Computed values

[r2SCAN] W₃Nb₂TaC₅ (space group Cm, no. 8), +2% equibiaxial strain in (010), other strain components zero: mean distance to the nearest neighbour = 2.122 Å, shortest distance from C to its first shell of neighbours = 2.056 Å, longest distance from C to its first shell of neighbours = 2.325 Å
[PBEsol] CoNiGeSi (space group Pmc21), -4.5% uniaxial strain along [100], other dimensions held: mean distance to the nearest neighbour = 2.259 Å, shortest distance from Co to its first shell of neighbours = 2.268 Å, longest distance from Co to its first shell of neighbours = 2.348 Å
[PBE] GaIn₅Se₆, sheet, biaxially strained in plane by +2.4%: mean distance to the nearest neighbour = 2.639 Å, height between the outermost atoms = 5.185 Å, shortest distance from Se to its first shell of neighbours = 2.535 Å, longest distance from Se to its first shell of neighbours = 2.717 Å
[PBE+D3(BJ)] TiS₃ (space group P2₁/m, no. 11), +1.5% equibiaxial strain in (001), other strain components zero: mean distance to the nearest neighbour = 2.251 Å, shortest distance from Ti to its first shell of neighbours = 2.459 Å, longest distance from Ti to its first shell of neighbours = 2.641 Å
[PBE] YLaMnO₄ (space group I4mm, no. 107), at the lattice parameters of MgLaYO₄: mean distance to the nearest neighbour = 2.061 Å, mean distance from the Mn site to its 6 nearest neighbours = 2.033 Å
[PBEsol] Fe₃VN (space group P4/mmm, no. 123), -1.5% equibiaxial strain in (110), other strain components zero (remark: doubtful): mean distance to the nearest neighbour = 1.978 Å, shortest distance from V to its first shell of neighbours = 1.888 Å, longest distance from V to its first shell of neighbours = 1.888 Å
[PBE] HfZrTi2O8 (space group I-4), +2.4% biaxial strain in the (001) plane, other dimensions held: mean distance to the nearest neighbour = 1.933 Å, shortest distance from O to its first shell of neighbours = 1.879 Å, longest distance from O to its first shell of neighbours = 1.881 Å
[LDA] CoMgO₂ (space group Pmmm, no. 47), +2% equibiaxial strain in (100), other strain components zero: mean distance to the nearest neighbour = 2.080 Å, shortest distance from Mg to its first shell of neighbours = 2.080 Å, longest distance from Mg to its first shell of neighbours = 2.119 Å
[r2SCAN] Hf2Te2P, sheet: mean distance to the nearest neighbour = 2.723 Å, height between the outermost atoms = 6.524 Å, lattice constant a = 3.819 Å, mean distance from the Hf site to its 6 nearest neighbours = 2.748 Å
[PBEsol] Al₂Sc₃N₅ (space group I4/mmm, no. 139), +2.25% [110]/[001] shear strain: mean distance to the nearest neighbour = 2.112 Å, shortest distance from N to its first shell of neighbours = 2.087 Å, longest distance from N to its first shell of neighbours = 2.314 Å
[PBE+D3(BJ)] TiMo2ReS8 (space group Pmm2), +1% biaxial strain in the (010) plane, other dimensions held: mean distance to the nearest neighbour = 2.396 Å, shortest distance from Re to its first shell of neighbours = 2.390 Å, longest distance from Re to its first shell of neighbours = 2.395 Å
[r2SCAN] Al₂In₂PAs₃ (space group R3m, no. 160), -2.4% equibiaxial strain in (112̄0), other strain components zero: mean distance to the nearest neighbour = 2.618 Å, shortest distance from P to its first shell of neighbours = 2.493 Å, longest distance from P to its first shell of neighbours = 2.747 Å
[PBEsol] colquiriite-type CrCaLiF₆, +6.75% [11̄00]/[0001] shear strain: mean distance to the nearest neighbour = 1.946 Å, shortest distance from Li to its first shell of neighbours = 1.976 Å, longest distance from Li to its first shell of neighbours = 2.060 Å
[PBEsol] Ti5Nb5Ge6 (space group Amm2), +3.6% uniaxial strain along [100], other dimensions held: mean distance to the nearest neighbour = 2.605 Å, shortest distance from Ge to its first shell of neighbours = 2.558 Å, longest distance from Ge to its first shell of neighbours = 3.240 Å
[r2SCAN] ScSbSeTe₂, sheet, biaxially strained in plane by +2%: mean distance to the nearest neighbour = 2.881 Å, height between the outermost atoms = 6.815 Å, shortest distance from Sb to its first shell of neighbours = 2.814 Å, longest distance from Sb to its first shell of neighbours = 2.814 Å
[PBE] PbVCSn (space group P3m1, no. 156), at the lattice parameters of PbSiCSn: mean distance to the nearest neighbour = 2.246 Å
[PBE+D3(BJ)] BiSb3Se2Te4 (space group R3m), +3% biaxial strain in the (0001) plane, other dimensions held: mean distance to the nearest neighbour = 3.023 Å, shortest distance from Bi to its first shell of neighbours = 3.067 Å, longest distance from Bi to its first shell of neighbours = 3.125 Å
[PBEsol] MnKCsF₄ (space group I4mm, no. 107), at the lattice parameters of RbKMnF₄: mean distance to the nearest neighbour = 2.258 Å, mean distance from the Cs site to its 9 nearest neighbours = 2.951 Å
[rev-vdW-DF2] Ge₂VSbTe₅ (space group P3m1, no. 156), uniaxial [112̄0] strain of +1%, laterally clamped: mean distance to the nearest neighbour = 2.873 Å, shortest distance from Ge to its first shell of neighbours = 2.882 Å, longest distance from Ge to its first shell of neighbours = 3.103 Å
[PBE] Sn₃Mg₂O₅ (space group R3m, no. 160), at the lattice parameters of Mg₂Zn₃O₅: mean distance to the nearest neighbour = 2.112 Å, mean distance from the Sn site to its 4 nearest neighbours = 2.205 Å
[PBEsol] Pb2ZnTe3 (space group I-4m2), on the lattice of Cd2ZnTe3: mean distance to the nearest neighbour = 2.696 Å, mean distance from the Pb site to its 4 nearest neighbours = 2.894 Å
[PBE] GaInAsSb (space group Pmm2, no. 25), at the lattice parameters of InAlAsSb: mean distance to the nearest neighbour = 2.621 Å, mean distance from the Ga site to its 4 nearest neighbours = 2.619 Å
[PBE] WTaCN (space group Cm, no. 8), at the lattice parameters of TaNbCN: mean distance to the nearest neighbour = 2.216 Å, mean distance from the W site to its 6 nearest neighbours = 2.249 Å
[r2SCAN] Al₃Ir (space group R3̄m, no. 166), uniaxial [11̄00] strain of -2.4%, laterally clamped: mean distance to the nearest neighbour = 2.605 Å, shortest distance from Al to its first shell of neighbours = 2.556 Å, longest distance from Al to its first shell of neighbours = 2.878 Å
[r2SCAN] NbMn₂TiO₈ (space group Cmmm, no. 65), at the lattice parameters of TiV₂NbO₈: mean distance to the nearest neighbour = 1.939 Å, mean distance from the Mn site to its 6 nearest neighbours = 1.951 Å
[PBEsol] InAs (space group Immm), on the lattice of InSb: mean distance to the nearest neighbour = 3.006 Å, mean distance from the As site to its 8 nearest neighbours = 3.152 Å
[r2SCAN] CuCaP (space group P6₃/mmc, no. 194), +1.5% equibiaxial strain in (0001), other strain components zero: mean distance to the nearest neighbour = 2.592 Å, shortest distance from Cu to its first shell of neighbours = 2.352 Å, longest distance from Cu to its first shell of neighbours = 2.352 Å
[PBE] CdGeNP (space group P3m1, no. 156), at the lattice parameters of CdGeNAs: mean distance to the nearest neighbour = 2.112 Å, mean distance from the P site to its 4 nearest neighbours = 2.531 Å
[PBEsol] Hg₅S₂Se₂Te (space group Imm2, no. 44), +1.5% [010]/[100] shear strain: mean distance to the nearest neighbour = 2.629 Å, shortest distance from Hg to its first shell of neighbours = 2.570 Å, longest distance from Hg to its first shell of neighbours = 2.787 Å
[PBEsol] GaNbC2 (space group P63mc), on the lattice of GaVC2: mean distance to the nearest neighbour = 1.966 Å, mean distance from the Nb site to its 4 nearest neighbours = 1.983 Å
[PBE] BaCaSn2O6 (space group P4mm), on the lattice of BaCaTi2O6: mean distance to the nearest neighbour = 2.116 Å, mean distance from the Sn site to its 5 nearest neighbours = 1.987 Å
[PBEsol] NiNaS₂ (space group C2/c, no. 15), at the lattice parameters of NaNiSe₂: mean distance to the nearest neighbour = 2.386 Å, mean distance from the S site to its 2 nearest neighbours = 2.170 Å